Simulation summary

Formula, Space group, Case, Theory, Remark, Result
α-quartz SiO2, P3221, "N on O's site next to interstitial H, charge -1, spin 1/2, about C1 symmetry, nucleus: O with 2 Si at 1.59 to 1.66 Å, 2.58 Å from the atom with the most spin", r2SCAN on HSE06 geometries, this charge is never the stable one; in a test radical the isotropic part was over 25% off the all-electron value, ¹⁷O isotropic hyperfine coupling constant -145 MHz; ¹⁷O dipolar hyperfine coupling T (A∥ = a_iso + 2T) -5.44 MHz
m-hafnia, -, "substitutional ruthenium on the hafnium site (Ru_{Hf}), charge 0, spin 1, about C1 symmetry, nucleus: O with 1 Ru at 1.95 Å and 2 Hf at 2.07 to 2.09 Å, 1.95 Å from the atom with the most spin", r2SCAN on HSE06 geometries, in a test radical the isotropic part was over 25% off the all-electron value, ¹⁷O isotropic hyperfine coupling constant -3.90 MHz; ¹⁷O dipolar hyperfine coupling T (A∥ = a_iso + 2T) -4.61 MHz
corundum (aluminum oxide), -, "substitutional zirconium on the aluminum site (Zr_{Al}), charge 0, spin 1/2, about C1 symmetry, nucleus: O with 3 Al at 1.82 to 1.94 Å and 1 Zr at 2.09 Å, 2.09 Å from the atom with the most spin", PBEsol on HSE06 geometries, -, ¹⁷O isotropic hyperfine coupling constant 1.72 MHz; ¹⁷O dipolar hyperfine coupling T (A∥ = a_iso + 2T) -5.45 MHz; ¹⁷O nuclear quadrupole coupling e²Qq/h -2.60 MHz; integrated spin magnetization in the atom's Voronoi volume 0.066 electrons
c-indium(III) oxide, -, "titanium–vacancy complex (Ti_{In}–V_{In}), charge -1, spin 1/2, on the In site with 6 O at a mean 2.18 Å and the In site with 6 O at a mean 2.19 Å, about C1 symmetry, nucleus: O with 4 In at 2.17 to 2.25 Å, 2.72 Å from the atom with the most spin", PBEsol on HSE06 geometries, this charge is never the stable one, ¹⁷O isotropic hyperfine coupling constant -0.49 MHz; ¹⁷O dipolar hyperfine coupling T (A∥ = a_iso + 2T) -10.4 MHz; ¹⁷O nuclear quadrupole coupling e²Qq/h 1.67 MHz; integrated spin magnetization in the atom's Voronoi volume 0.062 electrons
rutile titanium dioxide, "P42/mnm, no. 136", "substitutional gallium on the titanium site (Ga_{Ti}), charge 0, spin 1/2, about C1 symmetry, nucleus: O with 3 Ti at 1.92 to 2.01 Å, 2.74 Å from the atom with the most spin, mean of 2 alike", HSE06 hybrid DFT, -, ¹⁷O isotropic hyperfine coupling constant -3.06 MHz; ¹⁷O dipolar hyperfine coupling T (A∥ = a_iso + 2T) -3.35 MHz; ¹⁷O nuclear quadrupole coupling e²Qq/h 1.69 MHz; asymmetry parameter η 0.75; integrated spin magnetization in the atom's Voronoi volume 0.017 electrons; integrated s spin density inside the atomic PAW sphere 0.001 electrons
HZO (HfZrO4), "Pc, no. 7", "fluorine–hydrogen complex (F_{O}–H_{i}), polar orthorhombic phase, Hf and Zr in alternate (001) planes, charge +1, spin 1/2, on the O site with 1 Hf and 2 Zr at a mean 2.11 Å, about C1 symmetry, nucleus: O with 2 Zr at 2.02 to 2.22 Å and 1 Hf at 2.08 Å, 2.22 Å from the atom with the most spin", DD-PBE0 on HSE06 geometries, this charge is never the stable one, ¹⁷O isotropic hyperfine coupling constant -5.46 MHz; ¹⁷O dipolar hyperfine coupling T (A∥ = a_iso + 2T) -3.81 MHz; ¹⁷O nuclear quadrupole coupling e²Qq/h 1.52 MHz; integrated spin magnetization in the atom's Voronoi volume 0.056 electrons
monoclinic gallium(III) oxide, -, "oxygen self-interstitial (O_{i}), charge +1, spin 1/2, about C1 symmetry, nucleus: O with 3 Ga at 1.84 to 1.96 Å, 2.44 Å from the atom with the most spin", HSE06 hybrid DFT, -, ¹⁷O isotropic hyperfine coupling constant -2.62 MHz; ¹⁷O dipolar hyperfine coupling T (A∥ = a_iso + 2T) -2.45 MHz; ¹⁷O nuclear quadrupole coupling e²Qq/h 5.17 MHz; asymmetry parameter η 0.69; integrated spin magnetization in the atom's Voronoi volume 0.011 electrons; site-projected net spin of p character (PAW sphere) 0.010 electrons
monoclinic ZrO2, P21/c, "interstitial N, charge 0, spin 1/2, about C1 symmetry, nucleus: O with 1 N at 1.38 Å and 3 Zr at 2.18 to 2.35 Å, 1.38 Å from the atom with the most spin", DD-PBE0 on HSE06 geometries, this charge is never the stable one, ¹⁷O isotropic hyperfine coupling constant -19.2 MHz; ¹⁷O dipolar hyperfine coupling T (A∥ = a_iso + 2T) -37.8 MHz; ¹⁷O nuclear quadrupole coupling e²Qq/h -9.37 MHz; integrated spin magnetization in the atom's Voronoi volume 0.203 electrons